Computed values

Calculations on the Fe_i–Zn_Si center in diamond cubic Si in Fd-3m (charge 0, spin 2, about Cs symmetry, nucleus: Si with 4 Si at 2.36 to 2.40 Å and 1 Fe at 2.91 Å, 2.91 Å from the atom with the most spin, mean of 2 alike) with DD-PBE0 on HSE06 geometries yield a spin density integrated over the atom's Voronoi cell of 0.005 electrons.